Simulation summary

[r2SCAN meta-GGA] ZrGaZn2 (space group I4/mmm): theoretical bandgap = 0.0 eV
[DFT-LDA] Mg2Co2Si (space group P4/mbm), on the lattice of Mg2Co2Ge: DOS near EF (about ±0.2 eV) = 0.765 states/eV per atom
[PET-OMat-S (machine-learned potential)] Al2Co3 (space group R-3m): bulk modulus B = 157 GPa
[MACE-MPA-0 (machine-learned potential)] Ag2InO4 (space group I41/a) (remark: without LO-TO splitting): highest phonon wavenumber at q = 0 (without LO–TO splitting) = 532 cm-1
[SevenNet-0 (machine-learned potential)] W2Ru7Ir (space group P3m1) (remark: without LO-TO splitting): highest phonon wavenumber at q = 0 (without LO–TO splitting) = 240 cm-1
[r2SCAN+D3(BJ)] CuAl2GeO6 (space group P-3m1): theoretical bandgap = 0.0 eV
[r2SCAN meta-GGA] SrNiCoSn2 (space group P4/nmm), +0.5% biaxial strain in the (001) plane: DOS near EF (about ±0.2 eV) = 0.836 states/eV per atom, E_strained − E_unstrained = 0.158 meV atom⁻¹, mean biaxial stress (tension positive) = 0.431 GPa
[r2SCAN meta-GGA] TiCo2Al5 (space group P2/m): ρ = 4.557 g/cm^3, average nearest-neighbour interatomic distance = 2.649 Å, lattice parameter a = 4.511 Å, b lattice parameter = 5.574 Å, unit-cell parameter c = 4.571 Å, β (conventional cell) = 107.6 deg